With ωB97M-V/SMD//B3LYP-D4, we obtain for the wet-etch intermediate for aqueous oxidation of the Si-Si bond in SiH2(SiH3)-SiH3, a cluster representing silicon, by H2O2 (6 further explicit waters, etchant at 1 mol/L, multistep oxidation; at this point: with the bond whole) a WBI(Si–Si_leaving) of 0.95, an IAO atomic charge at the Si centre of 0.16 e and a leaving-silicon IAO charge of 0.49 e. Calculations on the first transition state in the aqueous cleavage of the Si-Si bond of Si(OH)2-Si on an edge of a ten-atom cage cut from silicon and capped with H, as on a (100) face (a cluster model of silicon) by OH⁻ with N(CH3)4⁺ (3 further explicit waters, etchant at 1 mol/L, its parts already together, associative path; at this point: Si-O forms) with ωB97M-V/SMD//B3LYP-D4 yield a WBI(Si–Si_leaving) of 0.88, an IAO atomic charge at the Si centre of 1.17 e, a leaving-silicon IAO charge of -0.04 e and a WBI of the forming Si–O bond of 0.19. Calculations on TS2 for the aqueous HO2⁻ oxidation of the Si-Si bond in the Si(OH)3-SiH2SiH3 silicon cluster (3 further explicit waters, etchant at 1 mol/L, multistep oxidation; at this point: Si-O forms, Si-Si breaks, O-O breaks and H transfer) with ωB97M-V/SMD//B3LYP-D4 yield a WBI(Si–Si_leaving) of 0.64, an IAO atomic charge at the Si centre of 1.62 e and a leaving-silicon IAO charge of 0.13 e.